Simulation summary

HSE06 on r2SCAN+rVV10 geometries predicts that a 5-layer stack of WS2 in AbA BcB AbA BcB CbC stacking (sites lettered from the bottom, anions in capitals) (remark: not checked against measurements) has a CBM at K vs. vacuum (top surface) of -3.853 eV, a layer-resolved CBM weight (layer 1, numbered bottom to top) of 0.00 %, a layer-resolved CBM weight (layer 2, numbered bottom to top) of 0.00 %, a layer-resolved CBM weight (layer 3, numbered bottom to top) of 100 %, a layer-resolved CBM weight (layer 4, numbered bottom to top) of 0.00 % and a layer-resolved CBM weight (layer 5, numbered bottom to top) of 0.00 %.
HSE06 on r2SCAN+rVV10 geometries predicts that a 5-layer stack of MoS2 in AbA BcB AbA BaB AcA stacking (sites lettered from the bottom, anions in capitals) (remark: not checked against measurements) has a CBM at K vs. vacuum (top surface) of -4.269 eV, a layer-resolved CBM weight (layer 1, numbered bottom to top) of 0.00 %, a layer-resolved CBM weight (layer 2, numbered bottom to top) of 0.00 %, a layer-resolved CBM weight (layer 3, numbered bottom to top) of 50 %, a layer-resolved CBM weight (layer 4, numbered bottom to top) of 50 % and a layer-resolved CBM weight (layer 5, numbered bottom to top) of 0.00 %.
r2SCAN+rVV10 predicts that a 5-layer stack of BN in Ab Bc Cb Ac Cb stacking (sites lettered from the bottom, anions in capitals) (remark: not checked against measurements) has a vacuum-aligned CBM at M (top-side vacuum reference) of -1.243 eV, a layer-resolved CBM weight (layer 1, numbered bottom to top) of 8 %, a layer-resolved CBM weight (layer 2, numbered bottom to top) of 37 %, a layer-resolved CBM weight (layer 3, numbered bottom to top) of 39 %, a layer-resolved CBM weight (layer 4, numbered bottom to top) of 14 % and a layer-resolved CBM weight (layer 5, numbered bottom to top) of 2 %.
HSE06 on r2SCAN+rVV10 geometries gives a 5-layer stack of WSe2 in AbA CaC BcB AbA BaB stacking (sites lettered from the bottom, anions in capitals) (remark: not checked against measurements) a vacuum-aligned CBM at fractional position 0.53 along Γ→K (top-side vacuum reference) of -3.571 eV, a layer-resolved CBM weight (layer 1, numbered bottom to top) of 2 %, a layer-resolved CBM weight (layer 2, numbered bottom to top) of 9 %, a layer-resolved CBM weight (layer 3, numbered bottom to top) of 25 %, a layer-resolved CBM weight (layer 4, numbered bottom to top) of 42 % and a layer-resolved CBM weight (layer 5, numbered bottom to top) of 23 %.
r2SCAN+rVV10 predicts that a 5-layer stack of GaSe in AbbA BccB CaaC AbbA BccB stacking (sites lettered from the bottom, anions in capitals) (remark: not checked against measurements) has an E_CBM(Γ) − E_vac (top side) of -3.839 eV, a layer-resolved CBM weight (layer 1, numbered bottom to top) of 17 %, a layer-resolved CBM weight (layer 2, numbered bottom to top) of 27 %, a layer-resolved CBM weight (layer 3, numbered bottom to top) of 27 %, a layer-resolved CBM weight (layer 4, numbered bottom to top) of 19 % and a layer-resolved CBM weight (layer 5, numbered bottom to top) of 9 %.